r2SCAN+rVV10 predicts that BiPt₂Te₂ (space group P6₃/mmc) has a field gradient Vzz (Pt) of 7.26 ×10²¹ V/m² and a field gradient's asymmetry (Pt) of 0.00.
DFT (r2SCAN) predicts that Y2PdPt (space group P21/m) has a field gradient Vzz (Pt) of -19.5 ×10²¹ V/m² and a field gradient's asymmetry (Pt) of 0.71.